Simulation summary

With BEEF-vdW, we obtain for the (101) surface of MoPt (P4/mmm) (6.8 Å film) a work function of 5.30 eV.